Calculated properties

At the LAK ΔSCF on r2SCAN geometries level, an O atom (neighbours Ga at 1.90 Å (which has 4 O), Ga at 2.06 Å (5 O), In at 2.17 Å (5 O), In at 2.27 Å (5 O); 3.26 Å from the defect) at an O vacancy (charge +2; the missing O was bonded to 1 In, 1 Ga and 2 Zn; nearest metals Zn at 2.1 Å, Zn at 2.2 Å, Ga at 2.2 Å, In at 2.3 Å and Ga at 2.9 Å) in a-InGaZnO<sub>4</sub> cooled at a rate of 3 × 10¹² K/s (remark: not checked against measurements; a learned potential made the glass; without the cell's charged background, about 0.2 eV higher per unit of positive charge) shows an E<sub>B</sub>(O 1s) − ⟨E<sub>B</sub>(O 1s, defect-free film)⟩ of 0.53 eV.
At the transition-state theory on HSE06-D3(BJ)//r2SCAN+rVV10 with a ωB97M-V cluster correction level, the etch step (*O)3Si(CH3) + HF(g) → (*O)2SiF(CH3) + *OH (HF breaking the Si-O back bond) on a-SiO<sub>2</sub> with Si-CH<sub>3</sub> species at an areal density of 4.1 nm⁻² (reaction site: Si, initial bonds to O: 1.61, 1.64 and 1.66 Å, to C: 1.84 Å, bond broken: 1.66 Å, cell area: 1.45 nm²) (remark: r2SCAN+rVV10 missed its lab check on barriers; may include the release of crowding strain; one patch of a glass that a learned potential made; one site of one small amorphous model) shows a log10 of the rate of passage through the TS in s⁻¹ per free site from the gas-phase reactant at 1 Torr and 25 °C of -12.5, a log10 of the rate of passage through the TS in s⁻¹ per free site from the gas-phase reactant at 1 Torr and 250 °C of -6.0, a log10 of the rate of passage through the TS in s⁻¹ per free site from the gas-phase reactant at 1 Torr and 600 °C of -2.5, a log10 k (k in s⁻¹, reaction from the adsorbed state, 25 °C) of -8.9, a log10 k (k in s⁻¹, reaction from the adsorbed state, 250 °C) of 0.0 and a log10 k (k in s⁻¹, reaction from the adsorbed state, 600 °C) of 4.7.